First-principles data

Compound & Symmetry & Functional & B$_0$ [GPa] \\
\hline
Ba4Zn2PNAs2 & Pm & PET-OMAD-S (machine-learned potential) & 36 \\
InRhNbNa & F$\bar{4}$3m & DFT (PBEsol) & 133 \\
Nb$_2$AlZrC$_3$ & Cm & PET-OMAD-S (machine-learned potential) & 181 \\
SnIn$_2$Rh$_2$ & P4/mbm & DFT (PBEsol) & 134 \\
Pd$_{12}$V & Im$\bar{3}$ & GFN1-xTB (tight binding) & 142 \\
ordered CdSn$_{0.5}$Ge$_{0.5}$P$_{0.5}$Sb$_{1.5}$ & P1 & DFT (PBEsol) & 49 \\
Ag2Ga2TeSe3 & P1 & PET-OMat-S (machine-learned potential) & 28 \\
CuGd$_3$O$_6$ & P$\bar{1}$ & r2SCAN meta-GGA & 138 \\